C14 HfAl2 [P63/mmc], (10-10) surface, 9.0 Å film
functional: PET-MAD-S 1.6 (machine-learned potential)
surface formation energy: 1.88 J/m2

Sc3Al2N5(100) [C2/m], 10.4 Å film
functional: DFT (PBE)
surface formation energy: 1.77 J/m2

Ta2O5 (tantalum pentoxide) [Pmmn], (010) slab, 13.0 Å film
functional: SevenNet-l3i5 (machine-learned potential)
surface formation energy: 0.67 J/m2

TiFeB2(100) [Pmn2_1], 9.1 Å film
functional: SevenNet-l3i5 (machine-learned potential)
remark: not the ground state
surface formation energy: 2.79 J/m2

NaLuO2(001) [I4_1/amd], 10.1 Å film
functional: MACE-MPA-0+D3(BJ) (machine-learned potential)
surface formation energy: 1.26 J/m2

CoCu2(311) [Fm-3m], 6.6 Å film
functional: MEAM (force field)
surface formation energy: -0.02 J/m2

alpha-lithium metaborate(010), 10.9 Å film
functional: AM05
remark: doubtful: it includes the strain energy of another functional's geometry
surface formation energy: 0.66 J/m2

orthorhombic nickel germanide(001), 5.7 Å film
functional: DFT-LDA
remark: doubtful: it includes the strain energy of another functional's geometry
surface formation energy: 1.86 J/m2

Ti2HfCN2 [I4/mmm], (110) surface, 4.4 Å film
functional: PET-MAD-S 1.6 (machine-learned potential)
surface formation energy: 1.65 J/m2

ThCr2Si2-type LaIr2Si2(100), 8.3 Å film
functional: PET-OMat-S (machine-learned potential)
surface formation energy: 1.55 J/m2

NiAs-type nickel bismuthide(11-20) [P6_3/mmc], 4.1 Å film
functional: DFT (PBE)
surface formation energy: 0.66 J/m2

GeSiO4(100) [Cmmm], 12.1 Å film
functional: PET-OMat-S (machine-learned potential)
surface formation energy: 1.00 J/m2